Computed values

hydroxylated monoclinic ZrO2(001) surface with a bridging OH density of 7.5 nm⁻², reaction O-H* + O-Hf(C5H5)(NMe2)2* → (O)2Hf(C5H5)(NMe2)* + HNMe2 (later ligand exchange; following O-H* + HfCp(NMe2)3 → O-Hf(C5H5)(NMe2)2* + HNMe2; the grafted Hf is bonded to two O and one OH of the surface), 1.07 nm² supercell
functional: ωB97M-V//r2SCAN+rVV10
remark: not checked against measurements
reaction energy to the separated products: 1.06 eV
reaction energy including product desorption, at the best site found: 0.15 eV
reaction energy with products still adsorbed: 0.00 eV
desorption energy of the gaseous product: 1.06 eV

the gas-phase protolysis Ni(tmeda)Cl2 + CH3OH → Ni(tmeda)(CH3O)Cl + HCl, tmeda: tetramethylethylenediamine
functional: r2SCAN-D4//ωB97X-D3(BJ)
remark: the same calculation in ωB97M-V missed its lab check on transition metals' reaction enthalpies
ΔrH(298 K): 95.9 kJ mol⁻¹

amorphous oxide with a metal composition of In:Ga:Zn = 4:2:3, O atom (neighbours Ga at 1.86 Å (which has 4 O), Ga at 1.90 Å (4 O), In at 2.18 Å (5 O); 2.46 Å from the defect) at an O vacancy (charge 0; the missing O was bonded to 3 In; nearest metals In at 1.6 Å, In at 2.0 Å, In at 2.2 Å, Ga at 3.0 Å and Zn at 3.2 Å)
functional: r2SCAN with half a core hole
remark: such values missed their lab check; a learned potential made the glass
O K-edge NEXAFS onset shift referenced to the same atom without the defect: -0.71 eV
ΔE_centroid (O K-edge XAS, relative to the same atom without the defect): -0.15 eV

methylated amorphous SiO2 (a model of SiOCH), with 2.8 Si-CH3 and 1.4 OH per nm², reaction O-[C3H9Si]* + AlEt3 → O-AlEt2* + [C3H9Si]Et (AlEt3 = triethylaluminium) at a full inhibitor layer of (dimethylamino)trimethylsilane (bound by SiMe3(NMe2) + H* → SiC3H9* + C2H7N; 0.7 per nm²), 1.45 nm² cell, gas at 10 Pa
functional: transition-state theory on rev-vdW-DF2//r2SCAN+rVV10
remark: not checked against measurements; one patch of a glass that a learned potential made; the slab may have a lower form; with estimated vibrations
log10 of the net rate per site in s⁻¹ at 150 °C, ignoring competing reactions: -16.3
log10 of the net rate per site in s⁻¹ at 250 °C, ignoring competing reactions: -14.0
log10 of the net rate per site in s⁻¹ at 350 °C, ignoring competing reactions: -12.5